crystal  symmetry  system  functional  remark  result  measured
tetragonal Pb4Sn4S4TeSe3  I4/mmm  -  DFT (LDA)  -  volume 26.0 A^3/atom  -
tetragonal STO (SrTiO3)  P4/mmm  nitrogen substitutional on oxygen (site 2 of 2), under +1.5% of biaxial strain in the (001) plane, 1 in 18  hybrid DFT (HSE06)  -  computed ε(lowest unoccupied) − ε(highest occupied) 1.781 eV; net spin magnetization integrated over the cell 1 Bohr magnetons; maximum site-projected spin moment 0.572 Bohr magnetons  -
monoclinic Ga2TeSe  Cm  -  r²SCAN+D3(BJ)  -  E_form -0.53 eV/atom  -
cubic BaPbNb2O6  Fm-3m  neutral native barium interstitial, 30-atom cell  DFT (PBEsol)  -  largest displacement of a host atom 1.569 angstrom  -
CoNiSi4  P4/mmm  (101) surface, 9.2 Å film  BLYP  -  work function 4.54 eV  -
Zr2Sn2SeS7  -  nanosheet  hybrid DFT (HSE06)  doubtful: it includes the strain energy of another functional's geometry  enthalpy of mixing from the two-dimensional end members ZrSnS4 and ZrSnSe4 of the same structure type -4.968 meV per atom  -
(101)-oriented tetragonal HfSnO4 surface  I41/amd  9.7 Å film  DFT (r2SCAN)  -  ionization potential (IP) 6.64 eV  -
WMo2  Fmmm  (001) surface, 13.4 Å film  DFT (PBE)  -  surface energy per unit area 2.85 J m-2  -
Td-tungsten ditelluride  -  arsenic substitutional on tellurium (site 3 of 4), 1 in 16  optB88-vdW  -  density of states within about 0.4 eV of the Fermi energy 0.294 states/eV per atom  -
zinc-blende ZnSe  F-43m  -  DFT (PBE)  doubtful  εs 10.8  static permittivity = 9.1 (unclamped)
trigonal Y3AlIn2N6  P3m1  -  SevenNet-0 (machine-learned potential)  -  Hill shear modulus 35.94 GPa; Hill Young's modulus EH 97.68 GPa; C11 171.8 GPa; C12 92.82 GPa; C13 91.47 GPa; C33 146.3 GPa  -
(010)-oriented hexagonal WTiSi2 surface  P-6m2  8.9 Å film  DFT (LDA)  -  computed E_gap 0.00 eV  -
orthorhombic FeIr2Ni4Ge  Pmmm  copper substitutional on nickel, under -0.5% of biaxial strain in the (100) plane (on the ordered crystal's own axes), 25% Cu  DFT (PBE)  -  a 3.743 angstrom; cell parameter along the b axis 5.112 angstrom; lattice parameter c 5.192 angstrom; mean distance between the dopant and its 12 nearest neighbours 2.606 angstrom; lattice volume change on a per-atom basis 0.621 %  -
monoclinic In5GaSb6  Cm  -  DFT (r2SCAN)  -  mass per unit volume 5.568 g/cm3; ⟨dNN⟩ 2.779 angstrom; a 19.97 angstrom; cell parameter along the b axis 4.591 angstrom; lattice parameter c 9.188 angstrom; β (conventional cell) 103.3 degrees  -
CoNi4Al5  Cmmm  -  MACE-MPA-0 (machine-learned potential)  -  volume 11.9 A^3/atom  -
(100)-oriented orthorhombic Al2GaPAs2 surface  Imm2  9.9 Å film  DFT (PBE)  -  ionization potential (IP) 5.27 eV  -
BiSbTe3  C2/m  sheet, 1 layer  vdW-DF-cx  -  CBM depth below vacuum 4.38 eV  -
ZnCd3O4  P-43m  -  MACE-MPA-0+D3(BJ) (machine-learned potential)  -  highest Γ-point phonon frequency of the simulation cell 489.7 cm⁻¹; formation energy referenced to the F-43m phases of ZnO and CdO 6.988 meV per atom  -
orthorhombic Be3ZnO4  Amm2  -  DFT (PBE)  -  hole effective mass mh* harmonically averaged over directions 1.305 mₑ  -
HfAl  P-6m2  (11-20) surface, 9.2 Å film  DFT (PBEsol)  doubtful: it includes the strain energy of another functional's geometry  surface energy per unit area 1.61 J m-2  -
geversite (platinum diantimonide)  -  (111) slab, 7.5 Å film  DFT (PBE)  doubtful: it includes the strain energy of another functional's geometry  surface energy per unit area 1.13 J m-2  -
(111)-oriented cubic IrSi2 surface  Fm-3m  16.4 Å film  DFT (LDA)  -  work function 5.17 eV  -
(11-20)-oriented rhombohedral MgS2 surface  R-3m  9.8 Å film  DFT (r2SCAN)  -  CBM depth below vacuum 3.73 eV  -
Zn4SnSiO8  F-43m  P substituting for O (1-fold site), 1 in 32  DFT (r2SCAN)  -  a 8.484 angstrom; mean dopant–nearest-neighbour distance 2.186 angstrom; lattice volume change on a per-atom basis 2.627 %  -